Within DFT-PBEsol, Li$_{2}$AgAuTiS$_{4}$ in I222 is found to have a computed energy gap of 1.26 eV.